Computed values

r²SCAN run on Zn₃AuMn [No. 63] finished: mean Bader basin volume (Mn) = 12.0 Å³, mean Bader basin volume (Au) = 21.4 Å³, mean Bader basin volume (Zn) = 13.6 Å³
r2SCAN+rVV10 run on KCuSnCl6 [P-31c] finished: mean Bader basin volume (K) = 21.6 Å³, mean Bader basin volume (Cu) = 12.1 Å³, mean Bader basin volume (Sn) = 12.8 Å³, mean Bader basin volume (Cl) = 31.7 Å³
r²SCAN run on Ni₇Sr₂P₄ [No. 31] finished: mean Bader basin volume (Sr) = 17.3 Å³, mean Bader basin volume (Ni) = 12.4 Å³, mean Bader basin volume (P) = 17.2 Å³
r²SCAN run on Tl₃Ho₅ [No. 140] finished: mean Bader basin volume (Ho) = 21.4 Å³, mean Bader basin volume (Tl) = 39.1 Å³
r²SCAN run on AgCo₃La₆ [No. 11] finished: mean Bader basin volume (La) = 28.0 Å³, mean Bader basin volume (Co) = 25.8 Å³, mean Bader basin volume (Ag) = 35.0 Å³
r²SCAN run on SnCaB₁₂ [No. 225] finished: mean Bader basin volume (Ca) = 13.3 Å³, mean Bader basin volume (Sn) = 19.5 Å³, mean Bader basin volume (B) = 9.3 Å³
r²SCAN run on Mg2Cu4Au3 [C2/m] finished: mean Bader basin volume (Mg) = 5.3 Å³, mean Bader basin volume (Cu) = 14.1 Å³, mean Bader basin volume (Au) = 21.9 Å³
r2SCAN+rVV10 run on HgCu₂SiTe₃S [No. 8] finished: mean Bader basin volume (Cu) = 16.0 Å³, mean Bader basin volume (Hg) = 27.4 Å³, mean Bader basin volume (Si) = 14.1 Å³, mean Bader basin volume (Te) = 34.1 Å³, mean Bader basin volume (S) = 26.0 Å³